Compound & Symmetry & System & Functional & Energy of formation [eV/atom] & lab value \\
\hline
Ba2AlGe2 & C2/m & - & r²SCAN & -0.38 & - \\
LiZrS2 & R3m & - & r²SCAN & -1.71 & - \\
Zr2V3Si4 & P21/c & - & r²SCAN & -0.83 & - \\
pyrochlore Tm2Sn2O7 & - & - & HSE06 & -2.67 & - \\
Ga4GeAs2S & I-42m & - & r2SCAN+rVV10 & -0.40 & - \\
TiSn(BO3)2 & R-3 & - & r²SCAN & -2.50 & - \\
pyrochlore Lu2Mn2O7 & - & - & HSE06 & -2.64 & - \\
Lu16TaV15O64 & I-4m2 & - & r²SCAN & -3.25 & - \\
Ho3ScO6 & Ia-3 & no spin & r²SCAN & -3.90 & - \\
CrZrNbTe4 & Cm & - & r²SCAN & -0.62 & - \\
Sn5(AsO4)3F & P63/m & - & r²SCAN & -1.37 & - \\
beta-Sr2SiO4 & - & - & r²SCAN & -3.30 & formation enthalpy -2329 kJ/mol (monoclinic) \\
Bi7ZrSb24Se48 & Cm & - & r2SCAN+rVV10 & -0.33 & - \\
Pt3Rh2Se10 & P-3m1 & - & r2SCAN+rVV10 & -0.45 & - \\
InAs & P4/nmm & - & r2SCAN+rVV10 & -0.07 & InAs (ZnS type, F-43m): formation enthalpy -57.7 kJ/mol (298 K) \\
Ta3GaSi & Pmc21 & - & r²SCAN & -0.52 & - \\